Crystal	Space group	System	Method	Remark	Largest spin moment on one atom [μB]
BiTiLa2O6	R3	at a pressure of 4 GPa	PBE	doubtful: the run may have ended in a false, metastable or unconverged electronic or spin state	0.000